First-principles data

r2SCAN shifted to the HSE06 gap run on Mn1 O1 S4 Zn4 [No. 8] finished: static index of refraction (electronic only) = 2.29, electronic dielectric constant = 5.24, 589 nm refractive index = 2.41, birefringence in the long-wavelength limit = 0.023, optical birefringence at 589 nm = 0.033, threshold energy for direct absorption of 1 per micrometer = 2.67 eV
r2SCAN+rVV10 shifted to the HSE06 gap run on Cd1 Mg2 Se4 Zn1 [No. 121] finished: theoretical excess of the optical onset over the energy gap = 0.03 eV, threshold energy for direct absorption of 10 per micrometer = 3.88 eV, direct contribution to the absorption coefficient at 589 nm = 0.00 per μm, ideal solar cell efficiency for a 0.5 μm thick absorber with direct absorption only = 7.9 %
r2SCAN shifted to the HSE06 gap with spin–orbit coupling run on Br4 Ca1 Yb1 [No. 65] finished: real part of the refractive index for E ∥ a at 589 nm = 1.79, refractive index along the b axis at 589 nm = 1.81, refractive index n in the crystallographic c direction at λ = 589 nm = 1.85
r2SCAN+rVV10 run on Cl6 Mg1 U1 [No. 12] finished: intralayer electron effective mass = 9.8 m₀, conduction-band density-of-states effective mass = 11 m₀, electron effective density of states (Nc) at 300 K = 9.8e+20 per cm³, gap to the next-higher conduction band in the same spin channel = 0.00 eV, energy separation to the opposite-spin conduction band minimum = 0.82 eV, mh* = 16 m₀